Relaxed structures from a DFT study of a free-standing (-201) film of 6 cation layers cut from β (C2/m) Ga2O3; indexed on a 12.2 × 3.0 × 5.8 Å cell, 2×1 cell, with 4 HF taken up on each face per 45 Å² cell

They can include metastable forms, forms that only their symmetry keeps from distorting, and reference structures, such as a clean host or a free molecule. Many lattices were held, and may come from another functional. Learned potentials proposed many of the starting structures, and made any amorphous part.

A film (8 F, 24 Ga, 8 H and 36 O atoms), relaxed in r2SCAN+rVV10:
76
Lattice="6.0842 0 0 1.521 7.3714 0 0 0 31.7" pbc="T T F"
H 4.337 6.327 6.984
H 5.773 6.502 7.659
O 4.794 6.465 7.822
F 1.418 6.376 7.929
F 6.08 4.087 7.986
F 3.099 4.33 8.087
Ga 4.659 4.796 9.121
Ga 1.447 4.861 9.06
H 6.148 0.573 9.26
H 2.966 0.681 9.265
O 6.067 5.691 10.015
F 3.079 5.782 10.032
O 1.544 3.313 10.149
O 3.006 0.771 10.228
O 6.125 0.751 10.216
O 4.562 3.251 10.151
Ga 3.05 2.63 11.116
Ga 6.095 2.643 11.106
Ga 6.089 7.155 11.221
Ga 3.044 7.284 11.358
O 4.571 1.587 12.153
O 1.519 1.657 12.207
O 1.533 6.57 12.276
O 4.559 6.587 12.287
O 3.055 4.06 12.418
O 6.084 4.038 12.452
Ga 1.527 4.886 13.01
Ga 4.57 4.9 13.019
Ga 4.567 1.472 14.022
Ga 1.524 1.513 14.084
O 3.062 2.349 14.639
O 6.071 2.34 14.653
O 3.046 7.208 14.842
O 6.087 7.182 14.818
O 1.53 4.774 14.872
O 4.564 4.783 14.88
Ga 1.519 6.537 15.847
Ga 3.051 3.821 15.911
Ga 6.083 3.818 15.909
Ga 4.571 6.541 15.851
O 1.525 3.154 16.917
O 4.567 3.174 16.94
O 3.042 5.585 16.885
O 6.093 5.576 16.88
O 3.065 0.647 17.11
O 6.072 0.639 17.114
Ga 1.525 1.475 17.671
Ga 4.57 1.514 17.738
Ga 3.044 5.473 18.747
Ga 6.091 5.466 18.74
O 1.521 6.31 19.337
O 4.571 6.314 19.308
O 1.523 1.344 19.541
O 3.049 3.785 19.479
O 6.088 3.787 19.485
O 4.573 1.391 19.613
Ga 1.526 3.078 20.391
Ga 3.059 0.353 20.63
Ga 4.568 3.212 20.554
Ga 6.069 0.356 20.663
O 3.014 2.22 21.527
O 6.124 2.241 21.542
O 3.051 7.095 21.583
O 6.076 7.057 21.62
F 1.555 4.633 21.66
O 4.551 4.626 21.823
H 2.989 2.328 22.489
H 6.151 2.412 22.499
Ga 3.115 5.558 22.637
Ga 6.001 5.514 22.711
F 1.545 6.194 23.608
F 6.319 3.992 23.804
F 4.528 6.151 23.846
O 2.769 3.905 23.884
H 1.779 3.921 24.061
H 3.245 4.004 24.716

A film (8 F, 24 Ga, 8 H and 36 O atoms), relaxed in r2SCAN+rVV10:
76
Lattice="6.0842 0 0 1.521 7.3714 0 0 0 31.5" pbc="T T F"
H 1.32 6.368 6.979
H 2.786 6.451 7.635
O 1.796 6.467 7.812
F 6.12 4.221 7.856
F 4.33 6.381 7.892
F 3.021 4.179 8.089
Ga 4.647 4.861 8.989
Ga 1.45 4.816 9.059
H 2.977 0.591 9.201
H 6.139 0.676 9.211
O 6.099 5.749 9.875
F 3.011 5.742 10.037
O 1.516 3.28 10.117
O 4.573 3.317 10.079
O 3.005 0.762 10.157
O 6.115 0.783 10.173
Ga 3.06 2.646 11.037
Ga 6.07 2.652 11.069
Ga 6.083 7.161 11.146
Ga 3.04 7.296 11.307
O 4.556 1.611 12.086
O 1.521 1.658 12.159
O 1.518 6.588 12.22
O 4.562 6.586 12.214
O 3.047 4.064 12.363
O 6.08 4.061 12.391
Ga 1.524 4.901 12.953
Ga 4.561 4.908 12.963
Ga 1.518 1.525 14.028
Ga 4.557 1.487 13.961
O 3.055 2.36 14.587
O 6.063 2.354 14.589
O 1.524 4.786 14.814
O 4.556 4.795 14.823
O 3.04 7.221 14.79
O 6.081 7.199 14.759
Ga 1.512 6.552 15.79
Ga 4.567 6.555 15.795
Ga 3.044 3.834 15.852
Ga 6.077 3.828 15.85
O 3.032 5.593 16.829
O 6.089 5.591 16.811
O 1.52 3.163 16.86
O 4.56 3.188 16.885
O 3.061 0.659 17.059
O 6.061 0.658 17.064
Ga 1.52 1.485 17.62
Ga 4.56 1.534 17.696
Ga 3.03 5.466 18.691
Ga 6.093 5.483 18.668
O 4.562 6.306 19.229
O 1.518 6.33 19.267
O 3.044 3.776 19.436
O 6.08 3.79 19.38
O 1.536 1.353 19.497
O 4.547 1.415 19.578
Ga 1.502 3.094 20.318
Ga 4.588 3.239 20.477
Ga 3.051 0.321 20.556
Ga 6.07 0.351 20.637
F 2.987 2.221 21.516
O 6.13 2.258 21.469
F 1.546 4.63 21.542
O 6.063 7.043 21.533
O 3.058 7.08 21.52
O 4.535 4.614 21.767
H 6.172 2.5 22.419
Ga 3.109 5.558 22.649
Ga 6.013 5.493 22.664
H 3.252 3.136 23.45
F 6.319 3.859 23.642
O 1.518 6.201 23.587
H 1.843 3.728 23.849
F 4.567 6.165 23.778
O 2.822 3.905 23.85
H 1.521 5.965 24.521
